Simulation summary

r²SCAN predicts that AlCuSrZn in No. 160 has an imaginary part of the interband dielectric function at 3 eV of 6.2 and an imaginary part of the interband dielectric function at 5 eV of 4.5.
r²SCAN predicts that Ni6AlGe in P4/mmm has a mean imaginary dielectric constant ε₂ due to interband transitions at wavelengths of 800 to 2500 nm of 60.
r²SCAN gives C3Sc2Ta4Zn3 in No. 15 an electron occupation of the 3d subshell per scandium atom of 1.8, a normalized first moment of the occupied Sc 3d projected density of states about EF of -2.30 eV, an electron occupation of the 5d subshell per tantalum atom of 4.1, a normalized first moment of the occupied Ta 5d projected density of states about EF of -3.04 eV, an electron occupation of the 3d subshell per zinc atom of 9.9 and a normalized first moment of the occupied Zn 3d projected density of states about EF of -7.11 eV.
r2SCAN+rVV10 gives Ac4Ir2Se in No. 166 an imaginary part of the interband dielectric function at 3 eV of 11 and an imaginary part of the interband dielectric function at 5 eV of 5.1.
r²SCAN gives AlVO4-type AlPO4 in P-1 a m*h (21° off [1−11]) of 7.2 mₑ, a hole eff. mass (12° from bc-plane normal) of 11 mₑ and a m*h (18° off [011]) of 16 mₑ.
r²SCAN predicts that EuNi2Sb2 in No. 139 has an orbital-resolved DOS at EF for Eu 5d (eV⁻¹ per Eu atom) of 0.41, an orbital-resolved DOS at EF for Eu 4f (eV⁻¹ per Eu atom) of 0.68, an orbital-resolved DOS at EF for Ni 3d (eV⁻¹ per Ni atom) of 0.49, an orbital-resolved DOS at EF for Sb 5s (eV⁻¹ per Sb atom) of 0.036 and an orbital-resolved DOS at EF for Sb 5p (eV⁻¹ per Sb atom) of 0.25.
r2SCAN+U+rVV10 gives Br6Li2MnSn in No. 146 a basal-plane hole effective mass of 1.5 mₑ and an effective hole mass along the crystallographic c axis of 3.0 mₑ.
r2SCAN+rVV10 predicts that C12H17NO4 in No. 15 has an effective mass of holes at 3° to the ab-plane normal of 12 mₑ and a mh* (∥ b) of 40 mₑ.
r2SCAN+rVV10 predicts that C24H20AlCl4P in I-4 has a bulk modulus divided by modulus of rigidity of 2.11, a longitudinal wave speed cL of 3.60 km s⁻¹, a speed of sound (transverse waves) of 1.94 km s⁻¹, a mean sound velocity vm of 2.17 km s⁻¹, a Debye temperature θD of 287 K and a κL,min of 0.83 W/(m·K).
r2SCAN+rVV10 gives C15H11NO3S in No. 2 an effective mass of electrons at an angle of 8° to the crystallographic b axis of 1.9 mₑ and an electron effective mass at 15° from the normal to the bc plane of 4.5 mₑ.
r²SCAN gives AsCdP in No. 24 a rate of change of the band gap with pressure of 20.4 meV/GPa, a calculated slope of Eg versus the natural logarithm of volume of -0.94 eV, a calculated rate of change of the minimum vertical gap with the natural logarithm of volume of -1.36 eV and a bulk modulus of elasticity of 45.9 GPa.
r²SCAN predicts that CrS4V2 in No. 12 has a Vzz at the Cr nucleus of 1.92 ×10²¹ V/m², a η of the EFG at Cr of 0.60, a size of the Cr NMR quadrupolar coupling CQ of 6.97 MHz, a highest NQR transition frequency for Cr of 3.69 MHz, a Vzz at the V nucleus of -3.38 ×10²¹ V/m² and a η of the EFG at V of 0.63.
r²SCAN predicts that Ba5In2Sr5 in No. 12 has an unscreened plasma frequency of 1.48 eV, a Fermi velocity vF (rms) of 2.17 ×10⁵ m/s, a λ × ρ0 of 53.7 ×10⁻¹⁶ Ω m², a minimum unscreened plasma frequency of 1.38 eV, a maximum Drude plasma frequency of 1.57 eV and a figure of merit ρλ along the optimal transport axis of 49.0 ×10⁻¹⁶ Ω m².
r²SCAN gives Au8Ga3 in No. 65 a real permittivity ε′ at 633 nm of -21 and an Im(ε) at 633 nm of 10.
r2SCAN+rVV10 predicts that Cl6GeKSc in No. 163 has a Vzz at the K nucleus of -0.33 ×10²¹ V/m², a η of the EFG at K of 0.00, a size of the K NMR quadrupolar coupling CQ of 0.485 MHz, a highest NQR transition frequency for K of 0.243 MHz, a Vzz at the Sc nucleus of -0.08 ×10²¹ V/m² and a η of the EFG at Sc of 0.00.
r²SCAN predicts that Cu7GeZn4 in No. 2 has a mean Bader effective charge QB of Cu of -0.08 e, a mean Bader effective charge QB of Zn of 0.18 e and a mean Bader effective charge QB of Ge of -0.13 e.
r2SCAN+rVV10 gives Br14Ga3In6 in No. 143 a shortest Ga–Br distance of 2.33 angstrom and a shortest In–Br distance of 3.10 angstrom.
r²SCAN predicts that SrSc(BO3)2 in R-3 has an unscreened plasma frequency of 0.80 eV, a Fermi velocity vF (rms) of 0.75 ×10⁵ m/s, a λ × ρ0 of 65.8 ×10⁻¹⁶ Ω m², a minimum unscreened plasma frequency of 0.45 eV, a maximum Drude plasma frequency of 0.92 eV and a figure of merit ρλ along the optimal transport axis of 51.1 ×10⁻¹⁶ Ω m².
r²SCAN gives Pb4CmF11 in No. 160 a hole effective density of states (Nv) at 300 K of 5.2e+20 cm^-3, a splitting between the top valence band and the next same-spin band of 0.08 eV and a depth of the opposite-spin valence-band top below the VBM of 0.21 eV.
r2SCAN+rVV10 gives BaGa2Se4 in No. 97 an elastic stiffness constant C11 of 51.9 GPa, an elastic stiffness constant C12 of 19.8 GPa, an elastic stiffness constant C13 of 18.7 GPa, an elastic stiffness constant C33 of 87.0 GPa, an elastic stiffness constant C44 of 20.7 GPa and an elastic stiffness constant C66 of 15.5 GPa.
r2SCAN+rVV10 predicts that Cs2CuI8 in P-1 has an electron effective mass m* of 1.40 mₑ.
HSE gives CsGeS4Sm in No. 19 (remark: 4f levels left out) a calculated direct band gap of 3.58 eV.
r²SCAN gives AgMg3Pt2Y3 in No. 189 an enthalpy of formation of -0.76 eV/atom.
r²SCAN predicts that NiAgAs2 in P-3m1 has a real permittivity ε′ at 633 nm of -6.2 and an Im(ε) at 633 nm of 27.